First-principles data

InGaZnO4 (amorphous), In atom (neighbours O at 2.03, 2.04, 2.05 and 2.09 Å; nearest metal Ga at 3.24 Å; 5.73 Å from the defect) at an O vacancy (charge +1; the missing O was bonded to 2 In, 1 Ga and 1 Zn; nearest metals In at 2.0 Å, Zn at 2.2 Å, Ga at 2.3 Å, In at 2.8 Å and Zn at 3.2 Å) by HSE06 on r²SCAN geometries (remark: a learned potential made the glass; it may ionize in a larger cell; this form is never the stable one in HSE06) => spin-up minus spin-down s-electron count in the atomic PAW sphere 0.002 electrons, p-projected spin density integrated over the atomic PAW sphere 0.000 electrons, local d spin magnetization in the PAW sphere 0.000 electrons